Al5PSb4 (space group I-4), -2.4% biaxial strain in the (001) plane
functional: DFT-r2SCAN
energy relative to the unstrained cell: 10.07 meV/atom
mean in-plane stress, positive in tension: -2.518 GPa

monoclinic aluminium niobate, under biaxial strain of -1% in the (001) plane
functional: DFT (LDA)
energy relative to the unstrained cell: 3.014 meV/atom
mean in-plane stress, positive in tension: -4.250 GPa